La2Co4Ge3Sb in Amm2 by DFT (r2SCAN) -> net magnetization 0.39 μB/atom